First-principles data

RPBE on r²SCAN geometries predicts that Nb diffusing by the vacancy mechanism in W₂C (ditungsten carbide) in #162 (at a W lattice site with a paired W vacancy, rich limits bounded by the pure elements or by spontaneously forming vacancies, no competing compounds included) (remark: the same calculation in r2SCAN missed its lab check; diffusion in real samples may be far faster) has an activation energy of diffusion with equilibrium vacancies (W-rich) of 4.37 eV and an activation energy of diffusion with equilibrium vacancies (C-rich) of 4.32 eV.
binary-encounter-Bethe (BEB) theory on G0W0 levels//ωB97X-D3(BJ) predicts that gaseous WCl4Br (name: bromotetrachlorotungsten) (remark: not checked against measurements) has an electron-impact ionization rate coefficient (Maxwellian electrons, kT = 2 eV) of 5.5e-16 m³/s, an electron-impact ionization rate coefficient (Maxwellian electrons, kT = 3 eV) of 4.8e-15 m³/s, an electron-impact ionization rate coefficient (Maxwellian electrons, kT = 5 eV) of 3.3e-14 m³/s and an electron-impact ionization rate coefficient (Maxwellian electrons, kT = 10 eV) of 1.7e-13 m³/s.
r²SCAN+rVV10//rev-vdW-DF2 gives N₂O* → N₂* + O* on Ru(0001) already carrying 9.8 × 10¹⁴ CO/cm² (slab cell with a surface area of 1.02 nm²) (remark: not checked against measurements) a reaction energy (each species adsorbed separately) of -2.89 eV.
ωB97M-V/SMD//B3LYP-D4 with 12 explicit outer waters gives aqueous [Fe(NO3)(OH)(H2O)4] (octahedral, quintet, ligand bound by 1 O; ligand, in any protonation state: nitrate) a total intrinsic atomic orbital charge on the outer waters of 0.04 e.
PBEsol on r²SCAN+rVV10 geometries gives a free-standing (111) film of 6 cation layers cut from polar orthorhombic (Pca21) Hf0.5Zr0.5O2 (polar axis c, Hf and Zr in alternate planes, with 1 × (OH⁻ added on the positive face and H⁺ added on the negative face), doped with 1 Sr for Hf and 1 O vacancy per 45 Å² cell, dopants in the outermost cation layer at the polarization's negative face) (remark: the same calculation in r2SCAN+rVV10 missed its lab check; includes a lasting rearrangement of the host; the doped film is only metastable with the dopants in the middle; includes a rearrangement of a face with the dopants in the middle) a segregation energy from the film's middle (negative if favorable) of -2.231 eV per Sr.
transition-state theory on RPBE with r²SCAN+rVV10's prefactor gives an isolated P adatom on Re(0001) (remark: the same calculation in r2SCAN+rVV10 missed its lab check on barriers) a rate per path of hopping in the easiest direction (25 °C) of 2e+09 s⁻¹, a rate per path of hopping in the easiest direction (100 °C) of 9.3e+09 s⁻¹, a rate per path of hopping in the easiest direction (250 °C) of 5.4e+10 s⁻¹ and a rate per path of hopping in the easiest direction (400 °C) of 1.4e+11 s⁻¹.
PBEsol on HSE06 geometries gives the (Y_Hf–Si_Hf) defect complex in monoclinic hafnia in #14 (charge 0, spin 1/2, about C1 symmetry, nucleus: Si with 5 O at 1.67 to 1.84 Å, part of the defect, 2.95 Å from the atom with the most spin) (remark: a lower, rearranged state exists; the isotropic part lacks core polarization) an isotropic ²⁹Si hyperfine coupling a of 15.6 MHz and an axial ²⁹Si hyperfine coupling b (A∥ = a + 2b) of -0.37 MHz.
r2SCAN gives a Zn atom (bonded to 4 O; 3.59 Å from the defect) at interstitial H (charge -1; as a hydroxyl; nearest metals Zn at 2.5 Å, Zn at 2.5 Å, Zn at 2.5 Å, Zn at 2.6 Å and Zn at 3.1 Å) in a-InZnO (In:Zn = 1:5) (remark: not checked against measurements; a learned potential made the glass; it may ionize in a larger cell; metals trap two of the electrons, and in HSE06 such forms are almost never as stable as charge +1; without the cell's charged background, about 0.2 eV higher per unit of positive charge; with the core hole its sign may differ) an initial-state Zn 1s binding-energy shift (relative to its element's mean in the defect-free film) of -0.28 eV and an initial-state Zn 1s binding-energy shift (relative to the same atom without the defect) of -0.17 eV.
r2SCAN gives an In atom (bonded to 5 O; 2.71 Å from the defect) at interstitial H (charge +1; as a hydroxyl; nearest metals Ga at 2.4 Å, In at 2.6 Å, In at 2.7 Å, In at 3.0 Å and Ga at 3.1 Å) in amorphous In-Ga oxide (In:Ga = 1:2) (remark: not checked against measurements; a learned potential made the glass; without the cell's charged background, about 0.2 eV higher per unit of positive charge; with the core hole its sign may differ) an initial-state In 1s binding-energy shift (relative to its element's mean in the defect-free film) of 0.52 eV and an initial-state In 1s binding-energy shift (relative to the same atom without the defect) of 0.06 eV.
r²SCAN-D4//ωB97X-D3(BJ) predicts that the oxidative addition RhCl₃(g) + CH₄(g) → RhH(CH₃)Cl₃(g) (remark: the same calculation in ωB97M-V missed its lab check on transition metals' reaction enthalpies; a ground state's spin is unsure; a species has a lower, rearranged form; a species is a high-lying triplet, not what would really form) has a reaction enthalpy at 298 K of 40.0 kJ/mol.
optB86b-vdW gives a bilayer of WSiGeN4 (N-Ge-N-W-N-Si-N from the bottom) on WSi2N4 in AbBcBbA AbBcBbA stacking (atomic planes listed from the bottom, A/B/C for anions, layers strained to share one in-plane unit cell) (remark: not checked against measurements) an energy relative to AbBcBbA BcCaCcB stacking of 62.56 meV per unit cell, an interlayer spacing between the facing atomic planes of 3.423 Å and an electrostatic potential step (vacuum above minus below) of 528.2 mV.
r²SCAN+rVV10 predicts that the ligand transfer O* + COF2 → O-COF* + F*, which hands F to a top Y atom (originally bonded to 5 O) on clean bixbyite Y₂O₃(111) (1.94 nm² slab cell) (remark: not checked against measurements; a higher saddle may lie on the way; the saddle covers only a later part of the step; the saddle covers only part of the step) has a reverse barrier of 1.45 eV.
r2SCAN predicts that an O atom (bonded to 3 Ga; 3.12 Å from the defect) at an O vacancy holding two H (charge +2; as one H on metal and a hydroxyl; the missing O was bonded to 3 Ga; nearest metals Ga at 1.8 Å, Ga at 1.8 Å, Ga at 2.3 Å, Ga at 2.9 Å and Ga at 3.3 Å) in amorphous Ga₂O₃ (remark: not checked against measurements; a learned potential made the glass; without the cell's charged background, about 0.2 eV higher per unit of positive charge; with the core hole its sign may differ) has an initial-state O 1s binding-energy shift (relative to its element's mean in the defect-free film) of 0.05 eV and an initial-state O 1s binding-energy shift (relative to the same atom without the defect) of 0.24 eV.
ωB97M-V/C-PCM//B3LYP-D4 gives the aqueous cleavage of the Si-H bond of SiH(GeH3)2-H (a cluster model of SiGe) by water (helped by NH3) (3 further explicit waters, etchant at 1 mol/L, associative path) (remark: this method missed its lab check; in ωB97M-V/SMD it lies below a neighboring minimum, so is no barrier from that side) a Gibbs energy of the third transition state relative to the separated reactants (H transfer, 25 °C) of 105.6 kJ/mol.
rev-vdW-DF2 predicts that the band of the umbrella of CH3 bonded to O (one mode per cell) at the reacting site before the step OMe* + H* → MeOH (earlier: MeOH dissociates at a bond to H) on bare (110)-oriented Mo (1.1 nm² per periodic cell) (remark: such values missed their lab check in r2SCAN+rVV10) has a harmonic wavenumber of 1401 cm-1.
ωB97M-V/SMD//B3LYP-D4 gives the aqueous-phase reaction of OH⁻ with Si(OH)₃-SiF₃ (Si cluster model) that breaks the Si-Si bond (microsolvated by 3 extra waters, 1 mol/L etchant, associative route) (remark: this method missed its lab check) a Gibbs energy of the fourth transition state relative to the separated reactants (Si-O forms and 2 H transfers, 25 °C) of -8.3 kJ/mol and a Gibbs energy of the product complex relative to the separated reactants (25 °C) of -127.2 kJ/mol.
r2SCAN gives magnesium-doped 4H-SiC (P6_3mc) with [Mg_Si] = 7.6×10²⁰ cm⁻³ (1.56% of that sublattice) (neutral dopant in a periodic supercell, quasi-cubic site with 4 C neighbors, undoped r2SCAN lattice parameters, 3m site symmetry, without SOC) (remark: not checked against measurements; another form is close in energy, and other methods may prefer it; one dopant per cell can't show mixed charge states) a number of free carriers per dopant in the host's bands of 0.00.
optB88-vdW on rev-vdW-DF2 geometries predicts that an ordered monolayer of the phosphonic acid C7H9O3P (R-PO(OH)2 → RPO3H* + ½ H2, R = benzyl) on bare Co(0001) (3.17 molecules per nm², 1 per cell) (remark: this kind of calculation missed its lab check; such changes were mostly too negative; noisy by about 0.05 eV) has a change in work function on coating of -1.75 eV.
r²SCAN+rVV10//rev-vdW-DF2 gives the reaction AlH2(acac)* → AlH(acac)* + H* on Al/Ru-terminated RuAl(110) (acac: acetylacetonate) (remark: the same calculation in rev-vdW-DF2 missed its lab check; the slab's lower magnetic state isn't used; the top lies below the separated reactants or products) an activation barrier from the adsorbed reactant of 0.05 eV and an energy of the transition state relative to the gas-phase reactant of -4.19 eV.
r2SCAN gives polar orthorhombic (Pca21) Hf0.75Zr0.25O2 with La on 6.25% of the cation sites and compensating vacancies on 1.56% of the O sites (stress-free, one quasi-random Hf23Zr7La2O63 cell, uniform polarization reversal through the tetragonal structure) (remark: not checked against measurements; the tetragonal structure is distorted) a switching barrier of 57.4 meV per formula unit, an energy of the reversed state relative to the start, with the dopants left in place of 44.5 meV per formula unit and a spontaneous polarization (half the charge switched along c) of 45.9 μC/cm².
HSE06 gives Al on C's site next to Sn on C's site in C in Fd-3m (in its lowest form at each charge) (remark: the pair may not be bound) a change in formation energy at a hydrostatic volume change of -1.5% (charge -1, Fermi level at the valence band top) of 1095 meV, a change in formation energy at a hydrostatic volume change of +1.5% (charge -1, Fermi level at the valence band top) of -1073 meV, a change in formation energy at -2% biaxial strain in the (001) plane in the most favourable orientation (charge -1, Fermi level at the valence band top) of 2127 meV, a change in formation energy at +2% biaxial strain in the (001) plane in the most favourable orientation (charge -1, Fermi level at the valence band top) of -2933 meV, a change in formation energy at -1% strain under uniaxial stress along [110] in the most favourable orientation (charge -1, Fermi level at the valence band top) of 408 meV and a change in formation energy at +1% strain under uniaxial stress along [110] in the most favourable orientation (charge -1, Fermi level at the valence band top) of -814 meV.
HSE06 gives V_As near the Al₀.₂₅Ga₀.₇₅As/GaAs(001) interface, with the Al₀.₂₅Ga₀.₇₅As pseudomorphic (at a depth of 7.8 Å in the Al₀.₂₅Ga₀.₇₅As from interface 2, with 1 Al + 3 Ga as nearest neighbors) (remark: one site in one model) a net spin moment (charge state 0) of 1 μB, a shortest distance across the vacancy, Al-Ga (charge state 0) of 3.01 Å and a largest Hirshfeld spin of one atom, on Ga (charge state 0) of 0.23 μB.
harmonic transition-state theory on RPBE//rev-vdW-DF2 gives H elimination from adsorbed SiH₃Cl to adsorbed SiH₂Cl on Si-terminated IrSi(011) (lattice axes b < a < c) carrying 19.1 Ir/nm² (slab cell with a surface area of 1.57 nm²) (remark: an adsorbed state may be short-lived; the saddle is mainly another motion than the bond's breaking) a log10 of the backward rate constant in s⁻¹ (300 °C, per site at unit coverages) of -4.1.
r²SCAN on r²SCAN+rVV10 geometries gives one Ar atom in a-ZrSiO₄ (lowest-energy site in one cell, centered 2.42 Å from the nearest atom of the pristine glass, shortest contact Ar–O 2.65 Å) (remark: not checked against measurements; a learned potential made the glass) a solution energy (from the free gas, negative if bound) of 0.75 eV.
rev-vdW-DF2//r²SCAN+rVV10 gives the reaction HBr(g) → HBr(surface, split or whole) on initially clean amorphous Al₂O₃ after adsorption of 2.7 HBr/nm² (1.11 nm² slab cell) (remark: not checked against measurements; a rebuilt layer, which a real surface needn't reach; one patch of a glass that a learned potential made) a mean reaction energy (from zero up to this coverage) of -1.83 eV and a mean reaction energy (from 0.9 per nm² up to this coverage) of -1.54 eV.
rev-vdW-DF2//r²SCAN+rVV10 gives the reaction CoCp(CO)2 → Co(C5H5)(CO)* + CO* (dissociative adsorption) on uncovered TiN(100) surface (in-plane supercell area 1.16 nm²) (remark: not checked against measurements) a reaction energy (from the separated reactants to the product) of -0.69 eV.
r²SCAN ΔSCF on r²SCAN+rVV10 geometries predicts that a surface Zn atom (bonded to 3 O, and to F of the adsorbate; 1.0 Å below the adsorbate-free surface's top heavy atom; Zn-O 1.92 to 1.97 Å, Zn-adsorbate F 1.97 Å) beside the adsorbed product of the step WF5* → WF4* + F* (earlier: WF6 dissociates at its bond to F) on bare wurtzite ZnO(10-10) (coverage 0.75 per nm²) (remark: its lab check passed, but had no case like this; the product may have lower forms) has a core-level Zn 2p3/2 binding-energy shift (relative to the substrate's own line) of 0.83 eV, an initial-state part of the Zn 2p3/2 shift (relative to the substrate's own line) of 0.60 eV and a final-state (screening) part of the Zn 2p3/2 shift (relative to the substrate's own line) of 0.23 eV.
TASK predicts that a Ga vacancy near the interface of Al2SiO5 on GaN(0001) (3.5 Å into the GaN from interface 1, the Ga face, (0001), of GaN against Al2SiO5) (remark: one site in one model; the defect moves or rebonds away from this site; includes a wider rearrangement of the stack; the same calculation in HSE06 missed its lab check) has a transition level above valence band of GaN (+3/+2) of 0.85 eV, a transition level above valence band of GaN (+2/-1) of 1.39 eV and a transition level above valence band of GaN (+2/-2) of 1.39 eV.
rev-vdW-DF2//r²SCAN+rVV10 predicts that the reaction O-H* + ScCp3 → O-Sc(C5H5)2* + CpH (first ligand exchange) on low-cristobalite SiO₂(101) carrying 4.9 single (Q³) SiOH groups per 100 Å² (A_cell = 1.63 nm²) (remark: not checked against measurements) has a reaction energy (from the separated reactants to the separated products) of -1.04 eV, a reaction energy (from the separated reactants to the separated products, at the best site found) of -1.25 eV, a reaction energy (from the separated reactants to the adsorbed products, before desorption) of -1.55 eV and a desorption energy of the gaseous product of 0.51 eV.
PW6B95-D3(BJ)//ωB97X-D3(BJ) gives the gas-phase ligand-exchange reaction NbH₃Cl₂ + SiH₄ → NbH₄Cl + SiH₃Cl (remark: not checked against measurements; the saddle lies below the separated products) an activation enthalpy at 298 K (from separated reactants, singlet path) of 58.2 kJ/mol.
HSE06-D3(BJ)//r²SCAN+rVV10 predicts that the etch step (*N)SiF3 + HF(g) → *NH + SiF4(g) (HF breaking the last Si-N back bond; once the site has reacted with 2 HF) on non-crystalline Si₃N₄ with surface concentrations [NH₂] = 4.3 nm⁻² and [NH] = 4.3 nm⁻² (at the Si atom initially coordinated to three F at 1.58, 1.58 and 1.58 Å and one N at 1.67 Å, breaking the 1.67 Å bond, 1.16 nm² supercell) (remark: r2SCAN+rVV10 missed its lab check on barriers; a higher saddle may lie on the way; its edge-sharing tetrahedra may be unusually reactive; one patch of a glass that a learned potential made; one site of one small amorphous model; the surface is metastable, as it has a lower form) has an activation barrier (from the adsorbed state) of 1.42 eV, a transition-state energy (relative to the separated reactants) of 0.65 eV and a reverse barrier (from the adsorbed products) of 1.00 eV.
transition-state theory with Eckart tunneling on r²SCAN-D4//ωB97X-D3(BJ) gives the gas-phase silylation Cu(dmap)2 + SiH2Cl2 → Cu(SiHCl2)(dmap) + Hdmap (Hdmap: 1-dimethylamino-2-propanol, dmap: 1-dimethylamino-2-propoxide) (remark: not checked against measurements) a log10 of the rate constant in cm³ molecule⁻¹ s⁻¹ (100 °C, high-pressure limit) of -23.8, a log10 of the rate constant in cm³ molecule⁻¹ s⁻¹ (200 °C, high-pressure limit) of -22.1, a log10 of the rate constant in cm³ molecule⁻¹ s⁻¹ (300 °C, high-pressure limit) of -21.0 and a log10 of the rate constant in cm³ molecule⁻¹ s⁻¹ (400 °C, high-pressure limit) of -20.3.